Simulation summary

CoN [F-43m], (110) surface, 4.5 Å film by PET-OMat-S (machine-learned potential) → surface energy 1.2 J m-2